Calculated properties

rev-vdW-DF2 gives interstitial F in the Ir(100) subsurface (1.7 F atoms/nm², lowest-energy site 2.15–4.3 Å below the surface) (remark: the real surface reconstructs, unlike this one) a height of F above the clean surface's top atoms of -2.66 Å, a distance from F to the nearest Ir of 2.03 Å and a Bader charge of F of -0.62 e.

rev-vdW-DF2 gives subsurface interstitial F under the ferromagnetic Co(0001) surface (2.1 F atoms/nm², most stable site 2.15 to 4.3 Å deep) a height of F above the clean surface's top atoms of -3.08 Å, a distance from F to the nearest Co of 1.87 Å, a Bader charge of F of -0.71 e and a change in the slab's magnetic moment of 1.4 μB.